orthorhombic LaCo2Ga5 in Immm; r²SCAN; formation energy per atom: -0.42 eV per atom
A15 V3Pt in Pm-3n; GGA-PBEsol; formation energy per atom: -0.43 eV per atom
hexagonal CaCu2Ge in P63/mmc; GGA-PBEsol; formation energy per atom: -0.29 eV per atom
AsP3 in P-1; HSE06+D3(BJ) (remark: doubtful: it includes the strain energy of another functional's geometry); formation energy per atom: 0.05 eV per atom